DFT results

O vacancy near the a-Al2O3/monolayer-MoS2 interface, interface 1, depth 1.5 Å into a-Al2O3, 3 aluminum neighbors by r2SCAN+rVV10 (remark: one site in one model; one charge is only metastable; includes a wider rearrangement of the stack; not converged with the cell's size; a lower structure may be missing; the same calculation in HSE06 missed its lab check) → Et − EV (+2/0, ML MoS2) 2.55 eV
an O vacancy near the interface of amorphous HfO2 on monolayer MoS2, 3.0 Å into the amorphous HfO2 from interface 2, at a site bonded to 4 Hf by HSE06+D3(BJ) (remark: one site in one model; one charge is only metastable; a nearby site is lower; a lower state of another sort isn't counted; a lower structure may be missing; this method missed its lab check) → Et − EV (+2/+1, ML MoS2) 2.68 eV, (+2/+1) thermodynamic charge transition level referenced to the conduction-band minimum of monolayer MoS2, positive downward -0.56 eV, Fermi level above the amorphous HfO2 VBM at which charge states +2 and +1 have equal formation energy 3.57 eV, conduction band minimum of amorphous HfO2 minus the (+2/+1) charge transition level 1.98 eV